Computed values

When the double perovskite UMgBa2O6 (110) surface (a half-occupied layer of O termination above Ba2MgUO2) is calculated with r²SCAN, the filled surface states above valence top is 0.79 eV and the tensile surface stress averaged over directions is -0.1 N/m.
We ran r²SCAN on a (100)-oriented surface of YWN$_{3}$ (yttrium tungsten nitride) (Ama2, orthorhombic) (top layer YWN$_{3}$, then YWN$_{3}$) and found that its filled surface states above valence top is 0.18 eV and its tensile surface stress averaged over directions is 1.7 N/m.
We ran r²SCAN on the (001) surface of α-Y2Si2O7 (P-1) (ending in O over O, O and Si) and found that its filled surface states above valence top is 0.35 eV and its tensile surface stress averaged over directions is -0.2 N/m.
When the HIO$_{3}$(001) surface (P2$_{1}$2$_{1}$2$_{1}$, orthorhombic) (top layer O, then O) is calculated with r2SCAN+rVV10, the filled surface states above valence top is 0.11 eV and the tensile surface stress averaged over directions is -0.1 N/m.
We ran r²SCAN on a (100)-oriented surface of Y$_{2}$ZnS$_{4}$ (yttrium zinc sulfide) (Pnma, orthorhombic) (top layer Y, then 2 S) and found that its filled surface states above valence top is 0.37 eV and its tensile surface stress averaged over directions is -2.5 N/m.
When the (0001) surface of Al6(BO3)5F3 (P63/m) (ending in BO3 over 3 Al) is calculated with r²SCAN, the filled surface states above valence top is 1.16 eV, the empty surface states below conduction bottom is 0.51 eV and the tensile surface stress averaged over directions is 0.6 N/m.
We ran r²SCAN on the (011) surface of Ca4MgS5 (Immm) (ending in half a plane of Mg over S) and found that its filled surface states above valence top is 0.13 eV and its tensile surface stress averaged over directions is -0.3 N/m.
When the K$_{2}$O$_{26}$PdS$_{8}$($\bar{1}$11) surface (P$\bar{1}$, triclinic) (top layer a half-occupied layer of O, then O) is calculated with r²SCAN, the filled surface states above valence top is 0.13 eV and the tensile surface stress averaged over directions is 0.2 N/m.
When the (110) surface of rutile SnO2 (P42/mnm) (ending in O over Sn2O2) is calculated with r²SCAN, the filled surface states above valence top is 0.55 eV and the tensile surface stress averaged over directions is 0.9 N/m.
When the B$_{2}$CuO$_{16}$S$_{4}$(110) surface (P$\bar{1}$, triclinic) (top layer O, then O, SO (out of SO$_{2}$), O (out of SO$_{2}$), O, B, S and 2 O) is calculated with r²SCAN, the filled surface states above valence top is 0.69 eV and the tensile surface stress averaged over directions is -0.3 N/m.
We ran r²SCAN on the O$_{12}$S$_{3}$Sc$_{2}$(10$\bar{1}$4) surface (R$\bar{3}$c, rhombohedral) (top layer ScO$_{2}$, then O) and found that its filled surface states above valence top is 0.14 eV, its empty surface states below conduction bottom is 0.38 eV and its tensile surface stress averaged over directions is 0.2 N/m.
When a (010)-oriented surface of La$_{3}$InO$_{6}$ (lanthanum indium oxide) (Cmc2$_{1}$, orthorhombic) (top layer 2 O, then O and 3 La) is calculated with r²SCAN, the filled surface states above valence top is 0.70 eV and the tensile surface stress averaged over directions is -1.1 N/m.
We ran r²SCAN on a (101)-oriented surface of Sr$_{2}$GaNbO$_{6}$ (strontium gallium niobium oxide) (I4/m, tetragonal) (top layer a half-occupied layer of Ga, then O) and found that its filled surface states above valence top is 0.15 eV, its empty surface states below conduction bottom is 0.65 eV and its tensile surface stress averaged over directions is -1.9 N/m.
When the (101) surface of NaBC4O8 (Cmcm) (ending in 2 O over 2 O and 2 C) is calculated with r²SCAN, the filled surface states above valence top is 0.13 eV and the tensile surface stress averaged over directions is 0.3 N/m.
When the (100) surface of Na2UO2(BO3) (Cmcm) (ending in NaO over UO3B) is calculated with r2SCAN+U, the filled surface states above valence top is 0.21 eV and the tensile surface stress averaged over directions is -0.5 N/m.
When the B$_{2}$MgO$_{6}$Sr$_{2}$(20$\bar{1}$) surface (C2/m, monoclinic) (top layer O (out of BO), then B (out of BO) and Sr) is calculated with r²SCAN, the filled surface states above valence top is 1.15 eV, the empty surface states below conduction bottom is 0.64 eV and the tensile surface stress averaged over directions is -0.9 N/m.
We ran r2SCAN+U on the alpha-F$_{4}$Mn(211) surface (top layer F, then F and 3 F) and found that its filled surface states above valence top is 0.46 eV, its empty surface states below conduction bottom is 0.50 eV and its tensile surface stress averaged over directions is -0.4 N/m.
We ran r²SCAN on the monoclinic wolframite NbO$_{4}$Sc(001) surface (top layer O, then O and ScNb) and found that its filled surface states above valence top is 0.46 eV and its tensile surface stress averaged over directions is 0.9 N/m.
We ran r2SCAN+rVV10 on the AgC$_{2}$N$_{3}$(001) surface (Pnma, orthorhombic) (top layer N, then CN and AgC) and found that its filled surface states above valence top is 0.24 eV and its tensile surface stress averaged over directions is 0.1 N/m.
When the Ca$_{2}$O$_{12}$Si$_{4}$Zr(100) surface (P2$_{1}$/m, monoclinic) (top layer Ca, then 4 O, 4 Si, 2 O, O, O, 4 O and Ca$_{2}$Zr$_{2}$) is calculated with r²SCAN, the filled surface states above valence top is 2.16 eV and the tensile surface stress averaged over directions is -0.1 N/m.
We ran r²SCAN on a (100)-oriented surface of MgZnO$_{2}$ (magnesium zinc oxide) (Pna2$_{1}$, orthorhombic) (top layer MgZnO$_{2}$, then MgZnO$_{2}$) and found that its filled surface states above valence top is 0.43 eV and its tensile surface stress averaged over directions is -1.3 N/m.
We ran r2SCAN+U on a (101)-oriented surface of MgVO$_{3}$ (magnesium vanadium oxide) (Cmcm, orthorhombic) (top layer MgVO$_{3}$, then MgVO$_{3}$) and found that its filled surface states above valence top is 0.14 eV, its empty surface states below conduction bottom is 0.47 eV and its tensile surface stress averaged over directions is 1.5 N/m.
We ran r²SCAN on a (20$\bar{1}$)-oriented surface of Bi$_{3}$In$_{5}$S$_{12}$ (bismuth indium sulfide) (C2/m, monoclinic) (top layer a half-occupied layer of In, then 2 S) and found that its filled surface states above valence top is 0.47 eV and its tensile surface stress averaged over directions is 0.4 N/m.
We ran r²SCAN on a (100)-oriented surface of BaTa$_{2}$O$_{6}$ (barium tantalum oxide) (Pbam, orthorhombic) (top layer O, then O and O) and found that its filled surface states above valence top is 0.31 eV and its tensile surface stress averaged over directions is 2.3 N/m.